First-principles data

VASP (LDA) run on Tl displaced from its lattice site in GaSb at +2.5% strain finished: incident-electron energy threshold for knock-on damage = 462 keV, Frenkel-pair formation energy EFP = 3.09 eV, barrier to recombination = 0.364 eV, relaxation volume of the defect pair = -4.20 Å3